Calculated properties

compound  space group  system  theory  remark  result
monoclinic Cu2GeO3  Cc  -  DFT (r2SCAN)  -  mean atomic volume 12 Å3/atom
TlBa2ReO6  P21/c  -  hybrid DFT (HSE06)  -  theoretical minimum direct energy gap 2.46 eV
BiPtTe  P213  (100) surface  RPBE  -  DFT-RPBE adsorption energy E_ads of C 4.47 eV; RPBE Ead(CH3) 1.01 eV; RPBE adsorption energy of C relative to that of CH3 3.46 eV
trigonal Zn2GeTe4  P-3m1  -  hybrid DFT (HSE06)  -  theoretical band-gap energy 0.0 eV
orthorhombic LiTaO3  Pnma  (011) face  the study of adsorption in HSE06 (starting from r²SCAN's structures)  -  E_ads of CO (HSE06) -0.32 eV
BiMgSbO6  P42nm  -  G0W0 from r²SCAN  -  offset of the lowest direct bandgap above the fundamental bandgap in one-shot GW before excitonic corrections 0.00 eV
CaMg3(TeO3)4  P-1  -  DFT (r2SCAN)  -  shear modulus of elasticity 53 GPa; elastic modulus (E) 131 GPa
tetragonal Pd2PtAs  I-4  (110) face  DFT (r2SCAN)  -  r2SCAN energy change on adsorption of H2 without dissociation -0.17 eV
tetragonal TiFeNi4Al2  P4/mmm  (112) face  DFT (r2SCAN)  on (112), next to Ni and Ti  E_ads(dissociated NH3, adjacent fragments, r2SCAN) -1.79 eV
Ca5Ag2Sb  I4/mcm  -  r²SCAN+rVV10  -  shear modulus of elasticity 18 GPa; elastic modulus (E) 47 GPa
rhombohedral Dy7O9F3  R3  (0001) face  DFT (r2SCAN)  -  γ_surf 1.0 J m⁻²
orthorhombic K2CuAs  Cmcm  Ni_Cu defect  the study of a defect (r²SCAN, against HSE06's band edges)  -  ΔHf of the defect at EF = E_VBM + Eg/2 in its most favorable growth limit 0.36 eV